Calculated properties

Calculations on PtNdSiO [P4/nmm] with a learned potential, on a structure that the potential relaxed and DFT didn't yield a volume of the MLFF-optimized structure without DFT optimization of 17.07 Å3/atom, a MLIP formation energy (MLIP-relaxed structure, no DFT relaxation) of -1.994 eV/atom and a MLP-predicted formation energy with respect to competing phases for a structure relaxed by the MLP only, without DFT of 173 meV atom⁻¹. With r2SCAN+rVV10, we obtain for CuSrTeF [P4/nmm] an E_f of -2.14 eV/atom. Calculations on Au2ScYGe2 [P3m1] with r²SCAN yield a total magnetic moment per atom of 0.00 μ_B/atom. Calculations on NaRbSiO3 [P21] with a learned potential, harmonic, on a structure that the potential relaxed and DFT didn't yield a lowest Γ-point optical phonon frequency from a machine-learned potential (negative if imaginary) of 39 cm⁻¹, a highest Γ-point phonon frequency without LO-TO splitting (machine-learning potential) of 1109 cm⁻¹, a minimum phonon frequency over cell-doubling q-points with a machine-learned interatomic potential (negative values denote imaginary frequencies) of 22 cm⁻¹, a maximum phonon frequency (machine-learning potential) of 1114 cm⁻¹, a ⟨ωph⟩ (ML potential) of 381 cm⁻¹ and a MLIP ratio of the top to the bottom of the first phonon gap (1 if gapless) of 1.05.